Calculated properties

## Na3Y3Se5S in Cm, external pressure of 4 GPa
DFT-r2SCAN results
volume: 23 Å³ per atom

## TaNb2PO10 in Pm
DFT-r2SCAN results
mean distance from the P site to its 5 nearest neighbours: 1.634 Å